First-principles data

DFT-r2SCAN run on Ga3InGe2S2 in C2, no. 5 finished: formation enthalpy = -0.4 eV per atom
DFT-r2SCAN run on Bi2Sr4O in I4/mmm, no. 139 finished: formation enthalpy = -1.7 eV per atom
r2SCAN+U run on FeAl7(BAs4O16)(AsO4)5 in C2 finished: formation enthalpy = -2.1 eV per atom
r2SCAN+rVV10 run on Mo6MgCaS8 in P1, no. 1 finished: formation enthalpy = -1.1 eV per atom